First-principles data

Task: estimate the r2SCAN+rVV10 result for SbAsSe3 (P21/m).
Answer: avg. Bader vol. (Sb) 22.5 Å3, avg. Bader vol. (As) 20.1 Å3 and avg. Bader vol. (Se) 29.1 Å3

Task: estimate the r2SCAN+rVV10 result for titanium disulphide (R-3m).
Answer: number of 3d electrons per titanium atom in filled states 2.6, number of 3p electrons per sulfur atom in filled states 4.5 and occupied S 3p band centre relative to the VBM -2.99 eV

Task: estimate the r2SCAN meta-GGA result for Ac2 Cd1 O8 Os1 (P-1).
Answer: main component Vzz of the EFG tensor at Cd -31.5 ×10²¹ V/m², asymmetry parameter η of the Cd EFG tensor 0.79, main component Vzz of the EFG tensor at Ac -20.4 ×10²¹ V/m² and asymmetry parameter η of the Ac EFG tensor 0.84

Q: What does GW (G₀W₀@r2SCAN) give for SrBAsO5 (P3121)?
A: The theoretical smallest direct gap is 7.03 eV, the spectral weight of the quasiparticle peak at the VBM is 0.81, the quasiparticle residue at the bottom of the conduction band is 0.85, the theoretical band-gap energy (incl. SOC) is 7.03 eV and the theoretical Eg^dir (with SOC) is 7.03 eV.

Q: What does r2SCAN meta-GGA give for Al10 La1 Rh2 (Cmcm)?
A: The unscreened free-carrier plasma energy ħω_p is 2.75 eV, the lowest principal unscreened plasma frequency is 2.50 eV, the position of the lowest plasmon resonance is 16.03 eV, the plasmonic figure of merit −ε′/ε″ at 633 nm is 0.01, the total solar absorptance of an opaque surface is 38 % and the daylight transmission at 10 nm thickness is 15 %.

Task: estimate the r2SCAN meta-GGA result for As2 Cu2 Mg1 (I4/mmm).
Answer: perceptual lightness L* 72, a* 7, CIELAB yellow-blue coordinate b* 1 and C*ab 7

Task: estimate the r2SCAN meta-GGA result for Cu7 Pd1 (Fm-3m).
Answer: main component Vzz of the EFG tensor at Pd 0.00 ×10²¹ V/m²

Q: What does r2SCAN meta-GGA give for Ac2 As1 H3 (C2/m)?
A: The formation energy from the elements is -1.00 eV/atom.

Q: What does r2SCAN shifted to the HSE06 gap give for Li4PmDy3Se8 (R-3m)?
A: The n(0) is 2.48, the high-frequency relative permittivity is 6.18, the real refractive index (589 nm) is 2.67, the optical birefringence (λ → ∞) is 0.112, the birefringence value (Δn) at λ = 589 nm is 0.153 and the direct absorption edge (α = 1 μm⁻¹) is 3.35 eV.

Task: estimate the r2SCAN shifted to the HSE06 gap result for hexagonal tungstic oxide (P6/mmm).
Answer: n(E ⊥ c) at 589 nm 2.63 and refractive index along the c axis at 589 nm 2.79
In the lab, WO3 (P21/c) shows a refractive index of 2.5 (single crystal, 298 K, mean of principal indices, modified Chaulnes method).

Task: estimate the r2SCAN+U result for Cs2 F12 Pu1 V3 (C2/m).
Answer: magnetization 0.50 T and spin polarization of the density of states at the Fermi level 100 %

Task: estimate the r2SCAN meta-GGA result for Fe2RhPt5 (Pbam).
Answer: density of states at the Fermi energy 0.63 per eV per atom

Task: estimate the r2SCAN meta-GGA result for Mg2CrRh3 (Cmmm).
Answer: shear modulus 79.1 GPa, E 201 GPa, Poisson's ratio 0.27, calculated density 7.94 g/cm3, bulk modulus 147 GPa and elastic anisotropy (universal index) 0.28

Task: estimate the r2SCAN meta-GGA result for Pt3 Si4 (C2/m).
Answer: wavelength at the reflectance minimum 470 nm and reflectivity at the dip 37 %

Task: estimate the r2SCAN meta-GGA result for Ru5Ir7 (Cm).
Answer: DOS at EF with SOC 0.94 per eV per atom and cohesive energy with SOC 6.30 eV/atom

Task: estimate the r2SCAN meta-GGA result for Ca4 P1 Rh1 (P4/mmm).
Answer: density of states at the Fermi energy 0.63 per eV per atom

Q: What does r2SCAN meta-GGA give for erbium nickelate perovskite (P21/c)?
A: The molecular-field ordering temperature without the contribution of the 4f moments is 319 K and the magnon energy bandwidth is 861 meV.

Q: What does r2SCAN meta-GGA give for BaGd2CuO5 (Pnma)?
A: The stiffness coefficient c44 is 55.4 GPa, the stiffness coefficient c55 is 80.4 GPa and the stiffness coefficient c66 is 52.1 GPa.

Q: What does r2SCAN+rVV10 give for In1 Pt2 Te3 (P-3m1)?
A: The density of states at the Fermi energy is 0.26 per eV per atom.

Task: estimate the r2SCAN meta-GGA result for Al1 Cr4 Ta1 (F-43m).
Answer: avg. Bader vol. (Ta) 15.9 Å3, avg. Bader vol. (Cr) 13.2 Å3 and avg. Bader vol. (Al) 9.5 Å3

Q: What does r2SCAN meta-GGA give for Al2 Ca1 N6 Si2 Sr1 (P1)?
A: The magnitude of CQ(Ca) is 2.30 MHz and the highest NQR transition frequency for Ca is 0.492 MHz.

Q: What does r2SCAN+rVV10 give for La3 Sb2 Sn1 (Immm)?
A: The interband imaginary permittivity ε″ at 3 eV is 9.4 and the interband imaginary permittivity ε″ at 5 eV is 9.1.

Task: estimate the r2SCAN meta-GGA result for Heusler Ru2FeSn.
Answer: density of states at the Fermi energy 0.47 per eV per atom

Task: estimate the r2SCAN + spin-orbit coupling result for rocksalt sodium bromide.
Answer: depth of the split-off band below the valence-band maximum 0.52 eV, spin splitting of the valence band 0.00 meV, valence-band spin-splitting coefficient α 0.00 eV Å, spin splitting of the conduction band 0.00 meV and conduction band spin splitting parameter αc 0.00 eV Å